Computed values

- Li2Au2SeS (C2/m), 2 + 2 superlattice: GGA-PBEsol hole conductivity effective mass (directional harmonic mean) 0.402 m_e
- orthorhombic Ag1 Au1 C4 Rb2 (No. 47), 1 + 1 superlattice: r²SCAN (remark: doubtful) hole conductivity effective mass (directional harmonic mean) 0.701 m_e
- trigonal Bi1 In2 O6 Y1 (No. 164), 1 + 1 superlattice: DFT-LDA hole conductivity effective mass (directional harmonic mean) 1.671 m_e
- CeSnO4 (P4/nmm), 2 + 2 superlattice: GGA-PBEsol hole conductivity effective mass (directional harmonic mean) 1.324 m_e